Formula	Space group	Case	Functional	Remark	Substitution energy [eV]
Cu$_{2}$InGaTe$_{4}$	I$\bar{4}$2m	point defect Zn$_{Ga}$, sublattice concentration 1/4	PET-MAD-S 1.6 (machine-learned potential)	-	-0.10
RhIn$_{5}$	I4/mcm	point defect Pb$_{In}$ (10-fold site), sublattice concentration 1/20	OFR2	doubtful: it includes the strain energy of another functional's geometry	0.53
PuGa3	P63/mmc	Al substituting for Ga, 1 in 18	HSE	not the ground state; doubtful: it includes the strain energy of another functional's geometry	-0.15
BeHgS2	P-4m2	Ga substituting for Be, 1 in 8	GGA-PBEsol	-	1.58
GaAlAs$_{2}$	P1	point defect Ge$_{As}$ (site 1 of 6), sublattice concentration 1/12	AM05	doubtful: it includes the strain energy of another functional's geometry	1.66
Ag₂ZnAlTe₄	I4̄	Sn replacing Al, 1 in 4	HSE	-	0.20
Ca$_{3}$Sb$_{2}$S$_{4}$Te$_{2}$	R$\bar{3}$m	point defect As$_{S}$ (next to 3 Ca and 3 Sb), sublattice concentration 1/16	MACE-MPA-0+D3(BJ) (machine-learned potential)	-	1.65
Cu$_{3}$Nb$_{2}$O$_{8}$	P$\bar{1}$	point defect Ti$_{Nb}$, sublattice concentration 1/4	GGA-PBEsol	not the ground state	0.13
Sn$_{2}$OF$_{5}$	C2/m	point defect Cl$_{O}$, sublattice concentration 1/4	SevenNet-l3i5 (machine-learned potential)	-	2.48
V$_{2}$Cl$_{3}$Br$_{3}$	P$\bar{6}$2m	point defect Cd$_{V}$, sublattice concentration 1/6	r2SCAN+D3(BJ)	-	2.03
MnAl	P4/mmm	Zr substituting for Mn, 1 in 16	r²SCAN	doubtful: it includes the strain energy of another functional's geometry	0.55
AISe	R$\bar{3}$m	point defect As$_{In}$, sublattice concentration 1/7	HSE	doubtful: it includes the strain energy of another functional's geometry	1.15
chalcopyrite ZnGeP2	I-42d	Pd substituting for Zn, 1 in 8	r²SCAN	doubtful	1.06
CuIrGeS$_{4}$	Imma	point defect Al$_{Ge}$, sublattice concentration 1/4	DFT-LDA	doubtful: it includes the strain energy of another functional's geometry	-1.32
V$_{4}$O$_{3}$F$_{5}$	Imm2	point defect Ti$_{V}$ (next to 3 F and 3 O), sublattice concentration 1/12	SOGGA	doubtful: it includes the strain energy of another functional's geometry	-1.61
CaV$_{2}$O$_{5}$	Pmmn	point defect Sc$_{V}$, sublattice concentration 1/8	r2SCAN+rVV10	doubtful: it includes the strain energy of another functional's geometry	-1.55
SrPdSn$_{3}$	I4mm	point defect Ba$_{Sr}$, sublattice concentration 1/5	r2SCAN+SOC	doubtful: it includes the strain energy of another functional's geometry	-0.40
In$_{5}$Ga$_{3}$P$_{5}$Sb$_{3}$	P1	point defect Cd$_{Ga}$ (site 2 of 3), sublattice concentration 1/6	r²SCAN	doubtful	0.98
Ir$_{7}$Ga	Fm$\bar{3}$m	point defect Zn$_{Ga}$, sublattice concentration 1/4	HSE	-	0.52
RbK3Au2P2	Pm	Cs substituting for K (site 2 of 3), 1 in 12	HSE	doubtful: it includes the strain energy of another functional's geometry	0.17
MgCd$_{4}$HgTe$_{6}$	Cm	point defect Cl$_{Te}$ (site 1 of 6), sublattice concentration 1/18	r²SCAN	-	0.30
RbNaMg$_{2}$P$_{2}$	P4mm	point defect Ba$_{Rb}$, sublattice concentration 1/8	HSE	doubtful: it includes the strain energy of another functional's geometry	-0.23
antifluorite dimagnesium silicide	-	point defect Ir$_{Mg}$, sublattice concentration 1/32	GGA-PBEsol	doubtful	1.22
ZrTaNb$_{4}$N$_{6}$	P3m1	point defect Sb$_{Nb}$ (site 4 of 4), sublattice concentration 1/16	GGA-PBEsol	-	6.28